Simulation summary

RuSi64 in P-43m by DFT-r2SCAN -> calculated band gap 0.38 eV
Ag<sub>2</sub>InSe<sub>2</sub>S in Cc, No. 9 by DFT-HSE06 -> calculated band gap 0.00 eV
Sr<sub>8</sub>AuP<sub>5</sub> in I-4, No. 82 by DFT-HSE06 -> calculated band gap 1.62 eV
Cs<sub>2</sub>HgTeBr<sub>6</sub> in Fm-3m, No. 225 by DFT-HSE06 -> calculated band gap 0.00 eV